2H-NbSe2 in P63/mmc, S substituting for Se, 1 in 16 by rVV10 (remark: doubtful: the cells may differ in a second way, such as a distortion that only some of them made, so their differences needn't come from the stated change) => density of states within about 0.4 eV of the Fermi level 0.734 states/eV per atom
rhombohedral Pt<sub>3</sub>SrBa<sub>3</sub> in R-3, V<sub>Ba</sub><sup>0</sup>, 28 atoms/cell by PBEsol => density of states within about 0.4 eV of the Fermi level 0.469 states/eV per atom